First-principles data

| Crystal | Space group | Case | Functional | Remark | Result |
|---|---|---|---|---|---|
| In4P3Sb | P3m1 | keeping the In4As3Sb lattice | GFN1-xTB (tight binding) | - | bulk modulus 48 GPa |
| Rb4HgP2 | R-3m | - | PET-OMAD-S (machine-learned potential) | without LO-TO splitting | highest zone-center phonon frequency 326 cm⁻¹ |